Calculated properties

* SrAs2S4 in P1: r²SCAN+rVV10 vibrational free energy (50 K) 34 meV/atom, vibrational free energy (100 K) 29 meV/atom, vibrational free energy (200 K) 9 meV/atom, vibrational free energy (298 K) -22 meV/atom, vibrational free energy (600 K) -157 meV/atom, vibrational free energy (1000 K) -396 meV/atom
* CrGeMn2S6 in R3: DFT (r2SCAN) vibrational free energy (50 K) 39 meV/atom, vibrational free energy (100 K) 36 meV/atom, vibrational free energy (200 K) 22 meV/atom, vibrational free energy (298 K) -2 meV/atom, vibrational free energy (600 K) -117 meV/atom, vibrational free energy (1000 K) -330 meV/atom
* OSeSrZn in P63mc: DFT (r2SCAN) vibrational free energy (50 K) 37 meV/atom, vibrational free energy (100 K) 33 meV/atom, vibrational free energy (200 K) 15 meV/atom, vibrational free energy (298 K) -14 meV/atom, vibrational free energy (600 K) -143 meV/atom, vibrational free energy (1000 K) -373 meV/atom
* β-tungsten monoboride: DFT (r2SCAN) vibrational free energy (50 K) 68 meV/atom, vibrational free energy (100 K) 66 meV/atom, vibrational free energy (200 K) 56 meV/atom, vibrational free energy (298 K) 39 meV/atom, vibrational free energy (600 K) -49 meV/atom, vibrational free energy (1000 K) -222 meV/atom
* BaBi2Mn2 in I4/mmm: r²SCAN+rVV10 vibrational free energy (50 K) 17 meV/atom, vibrational free energy (100 K) 9 meV/atom, vibrational free energy (200 K) -22 meV/atom, vibrational free energy (298 K) -65 meV/atom, vibrational free energy (600 K) -241 meV/atom, vibrational free energy (1000 K) -535 meV/atom
* Ca(BF4)3 in P63/m: DFT (r2SCAN) vibrational free energy (50 K) 74 meV/atom, vibrational free energy (100 K) 71 meV/atom, vibrational free energy (200 K) 57 meV/atom, vibrational free energy (298 K) 37 meV/atom, vibrational free energy (600 K) -61 meV/atom, vibrational free energy (1000 K) -243 meV/atom
* Cu2P7 in C2/m: DFT (r2SCAN) vibrational free energy (50 K) 52 meV/atom, vibrational free energy (100 K) 50 meV/atom, vibrational free energy (200 K) 39 meV/atom, vibrational free energy (298 K) 20 meV/atom, vibrational free energy (600 K) -80 meV/atom, vibrational free energy (1000 K) -269 meV/atom
* Al2MgO6Te in C2/c: DFT (r2SCAN) vibrational free energy (50 K) 79 meV/atom, vibrational free energy (100 K) 78 meV/atom, vibrational free energy (200 K) 71 meV/atom, vibrational free energy (298 K) 58 meV/atom, vibrational free energy (600 K) -15 meV/atom, vibrational free energy (1000 K) -167 meV/atom
* CaO6Sr5 in C2/m: DFT (r2SCAN) vibrational free energy (50 K) 43 meV/atom, vibrational free energy (100 K) 41 meV/atom, vibrational free energy (200 K) 28 meV/atom, vibrational free energy (298 K) 5 meV/atom, vibrational free energy (600 K) -105 meV/atom, vibrational free energy (1000 K) -310 meV/atom
* Ac2BiIrO8 in P-1: DFT (r2SCAN) vibrational free energy (50 K) 58 meV/atom, vibrational free energy (100 K) 55 meV/atom, vibrational free energy (200 K) 43 meV/atom, vibrational free energy (298 K) 23 meV/atom, vibrational free energy (600 K) -77 meV/atom, vibrational free energy (1000 K) -265 meV/atom
* C10H6Cl6CoN2 in P-4b2: r²SCAN+rVV10 vibrational free energy (50 K) 158 meV/atom, vibrational free energy (100 K) 157 meV/atom, vibrational free energy (200 K) 148 meV/atom, vibrational free energy (298 K) 135 meV/atom, vibrational free energy (600 K) 69 meV/atom, vibrational free energy (1000 K) -60 meV/atom
* Mn(PO4)F in P-1: r²SCAN+U vibrational free energy (50 K) 90 meV/atom, vibrational free energy (100 K) 90 meV/atom, vibrational free energy (200 K) 84 meV/atom, vibrational free energy (298 K) 72 meV/atom, vibrational free energy (600 K) 4 meV/atom, vibrational free energy (1000 K) -137 meV/atom
* CuPt2S4 in P2/m: DFT (r2SCAN) vibrational free energy (50 K) 43 meV/atom, vibrational free energy (100 K) 40 meV/atom, vibrational free energy (200 K) 26 meV/atom, vibrational free energy (298 K) 2 meV/atom, vibrational free energy (600 K) -111 meV/atom, vibrational free energy (1000 K) -320 meV/atom
* K4Mo2O6S2·3H2O in C2/c: DFT (r2SCAN) vibrational free energy (50 K) 120 meV/atom, vibrational free energy (100 K) 117 meV/atom, vibrational free energy (200 K) 103 meV/atom, vibrational free energy (298 K) 82 meV/atom, vibrational free energy (600 K) -16 meV/atom, vibrational free energy (1000 K) -194 meV/atom
* BeCd3Te4 in P-43m: r²SCAN+rVV10 vibrational free energy (50 K) 24 meV/atom, vibrational free energy (100 K) 17 meV/atom, vibrational free energy (200 K) -11 meV/atom, vibrational free energy (298 K) -49 meV/atom, vibrational free energy (600 K) -211 meV/atom, vibrational free energy (1000 K) -484 meV/atom
* full-Heusler Co2CrGa: DFT (r2SCAN) vibrational free energy (50 K) 39 meV/atom, vibrational free energy (100 K) 37 meV/atom, vibrational free energy (200 K) 24 meV/atom, vibrational free energy (298 K) 1 meV/atom, vibrational free energy (600 K) -111 meV/atom, vibrational free energy (1000 K) -319 meV/atom